Simulation summary

According to PBEsol, a neutral Cr vacancy in inverse trirutile Cr2WO6 [P42/mnm] (36-atom cell, from the pure elements) (remark: not the ground state) has a formation energy of 3.64 eV.
At the r2SCAN-L level, a neutral Ta interstitial in TiHfTaSe6 [P3m1] (36-atom cell, from the pure elements) (remark: doubtful: it includes the strain energy of another functional's geometry) shows a formation energy of -0.37 eV.
According to MACE-MPA-0+D3(BJ) (machine-learned potential), a neutral Ga antisite on the In site (site 3 of 3) in Ga2In3N8Sc3 [Cm] (vs. pure elements, 48 atoms/cell) has a formation energy of -0.82 eV.
According to HSE06, the neutral Ti vacancy (site 1 of 3) in Co6CuTi5 [C2/m] (vs. pure elements, 24 atoms/cell) (remark: doubtful: it includes the strain energy of another functional's geometry) has a formation energy of 2.67 eV.
At the PBEsol level, a neutral F self-interstitial in F6Rb2Tc [P-3m1] (vs. pure elements, 27 atoms/cell) shows a formation energy of -2.08 eV.
According to HSE06, the neutral Si vacancy (site 2 of 3) in C8MoSi3Ta4 [P3m1] (vs. pure elements, 48 atoms/cell) (remark: doubtful: it includes the strain energy of another functional's geometry) has a formation energy of 3.23 eV.
According to HSE06, a neutral Se vacancy (site 3 of 3) in Ba2Se3S [P1] (36-atom cell, from the pure elements) (remark: doubtful: it includes the strain energy of another functional's geometry) has a formation energy of 0.92 eV.
At the r2SCAN level, a neutral Cu interstitial in cubic barium stannate [Pm-3m] (vs. pure elements, 40 atoms/cell) (remark: doubtful) shows a formation energy of 4.76 eV.
At the PBEsol level, a neutral Ir antisite on the Ni site in Al4Cu2IrNi [Cmm2] (vs. pure elements, 32 atoms/cell) shows a formation energy of -1.20 eV.
At the MACE-MPA-0 (machine-learned potential) level, the neutral P vacancy (site 3 of 4) in Al3Ga5N4P4 [Pm] (vs. pure elements, 32 atoms/cell) shows a formation energy of 1.31 eV.
At the vdW-DF2 level, the neutral N vacancy in pyrite-type palladium pernitride [Pa-3] (in the palladium-rich limit, using a cell of 48 atoms) (remark: doubtful: it includes the strain energy of another functional's geometry) shows a formation energy of 2.22 eV.
At the HSE06 level, a neutral N vacancy (next to 6 Cr) in Mo3Cr2N5 [P-6m2] (40-atom cell, from the pure elements) (remark: doubtful: it includes the strain energy of another functional's geometry) shows a formation energy of -0.43 eV.
At the HSE06 level, the neutral Ga vacancy (site 3 of 3) in Ga4Ge3Sr2Zn [P-4m2] (vs. pure elements, 30 atoms/cell) (remark: doubtful: it includes the strain energy of another functional's geometry) shows a formation energy of 0.74 eV.
According to PET-OMAD-S (machine-learned potential), a neutral Ca vacancy (20-fold site) in Ca3Pt7Al2 [C2/m] (36-atom cell, from the pure elements) has a formation energy of 2.55 eV.
At the PET-MAD-S 1.6 (machine-learned potential) level, the neutral Zr vacancy (15-fold site) in NPtZr3 [Cmcm] (vs. pure elements, 30 atoms/cell) shows a formation energy of 3.46 eV.
At the PBEsol level, the neutral Ag vacancy in AgI2Rb [I-4m2] (vs. pure elements, 36 atoms/cell) shows a formation energy of 0.93 eV.